Computed values

With DFT-HSE06, we obtain for Fe on Ga's site with added H near the interface of Al2O3 on GaN(0001) (3.4 Å into the GaN from interface 1, the Ga face, (0001), of GaN against Al2O3) (remark: one site in one model; the passivant doesn't stay bonded at the defect; its depth differs with its charge; not checked against measurements) a binding energy (positive if bound) relative to interstitial H 5.1 Å into the GaN (Fermi level at the VBM of GaN) of 0.20 eV.